Calculated properties

We ran HSE on Ba3SrV2O8 in Amm2, orthorhombic and found that its magnetic moment is 0.14 μB/atom.

We ran SOGGA on Fe2Rh5Si in Pbam, orthorhombic and found that its magnetic moment is 1.07 μB/atom.